{"compound": "AgGe2P3", "space_group": "Imm2", "method": "r2SCAN+rVV10", "D_calc [g/cm^3]": 4.63, "formation energy with respect to competing phases [meV atom⁻¹]": 42, "E_coh [eV/atom]": 3.66}